Computed values

Crystal & Space group & System & measured & Method & Remark & Result \\
\hline
Ti2SSe3 & Pm & - & - & rev-vdW-DF2 & - & calculated electronic band gap 0.00 eV \\
Fe2Zn2OSe3 & No. 21 & - & - & DFT-HSE06 & doubtful & calculated electronic band gap 1.81 eV \\
AgTlTe & No. 62 & -0.8% (001) biaxial strain & - & DFT-HSE06 & - & first-shell Te bond distance (max.) 3.101 Å; (001) out-of-plane strain 1.122 % \\
Hf2Ru6B & No. 225 & - & - & SevenNet-0 (machine-learned potential) & - & heat of formation -0.46 eV atom⁻¹ \\
MoCo5RhGa & Pmmm & - & - & DFT-PBEsol & - & mean atomic volume 11.4 Å^3/atom \\
SnAgGe & No. 216 & - & - & SOGGA & doubtful & average Fermi velocity 9.160 10⁵ m/s \\
Sc3InS & No. 221 & - & - & DFT-PBEsol & - & Drude plasma energy ħω_p averaged over directions 2.878 eV; ⟨ρλ⟩ (orientational average) 22.44 10⁻¹⁶ Ω m²; Poisson's ratio from the Hill-averaged bulk and shear moduli 0.244; longitudinal sound velocity vl (polycrystalline) 5.897 km/s; speed of sound (shear waves, polycrystal) 3.431 km/s; ΘD (elastic) 407.3 K \\
MoGeSi & F222 & - & - & SevenNet-l3i5 (machine-learned potential) & - & Hill-averaged shear modulus GH 62.51 GPa; modulus of elasticity (Hill average) 167.1 GPa; Poisson's ratio from the Hill-averaged bulk and shear moduli 0.336; longitudinal sound velocity vl (polycrystalline) 5.840 km/s; speed of sound (shear waves, polycrystal) 2.900 km/s; ΘD (elastic) 396.1 K \\
ScCoFeGe2 & No. 119 & - & - & DFT-HSE06 & - & mean atomic volume 14.6 Å^3/atom \\
WO3 & Pm-3m & +3.6% biaxial strain in the (111) plane & unstrained WO3 (phase not stated): band gap 2.7 eV (indirect, approximate) & DFT-HSE06 & - & calculated electronic band gap 1.60 eV \\
Mn3Sn2Al & No. 65 & - & - & DFT-HSE06 & not the ground state & mean atomic volume 19.7 Å^3/atom \\
MgMnCo4Au2N2 & No. 139 & - & - & DFT-HSE06 & - & calculated electronic band gap 0.00 eV \\